Computed values

ZrO2–SrO glass (81 mol% ZrO2, 19 mol% SrO) was studied in r2SCAN+rVV10 (remark: a learned potential made the glass), where its density ρ equals 5.19 g/cc.

Within r2SCAN+rVV10, HfO2–Ta2O5 glass (94.2 mol% HfO2, 5.8 mol% Ta2O5) (remark: a learned potential made the glass) is found to have a density ρ of 9.35 g/cc.

amorphous Ta76Mo19Ni5 was studied in r2SCAN meta-GGA (remark: a learned potential made the glass; some cells are partly ordered), where its density ρ equals 14.9 g/cc.

SnO2–In2O3–Al2O3–ZnO glass (58.6 mol% SnO2, 17.2 mol% In2O3, 10.2 mol% Al2O3, 14 mol% ZnO) was studied in r2SCAN+rVV10 (remark: a learned potential made the glass), where its density ρ equals 6.18 g/cc.

amorphous In94Zn6 oxide was studied in r2SCAN+rVV10 (remark: a learned potential made the glass), where its density ρ equals 6.791 g/cc, its modulus of elasticity equals 108.893 GPa, its average number of nearest neighbors per cation equals 5.490, its mean nearest-neighbour bond distance equals 2.152 Å and its formation energy per atom equals -1.756 eV per atom.

Within r2SCAN meta-GGA, glassy Fe45Co28Al15Zr12 (at.%) (remark: a learned potential made the glass) is found to have a density ρ of 7.11 g/cc.

Zr0.76Si0.24O1.17N0.55 glass was studied in r2SCAN+rVV10 (remark: a learned potential made the glass), where its density ρ equals 4.993 g/cc, its modulus of elasticity equals 139.701 GPa, its average number of nearest neighbors per cation equals 5.719, its mean nearest-neighbour bond distance equals 2.080 Å and its formation energy per atom equals -2.816 eV per atom.

WO3–TeO2 glass (33 mol% WO3, 67 mol% TeO2) was studied in r2SCAN+rVV10 (remark: a learned potential made the glass), where its density ρ equals 5.863 g/cc, its modulus of elasticity equals 41.862 GPa, its average number of nearest neighbors per cation equals 4.580, its mean nearest-neighbour bond distance equals 1.936 Å and its formation energy per atom equals -1.539 eV per atom.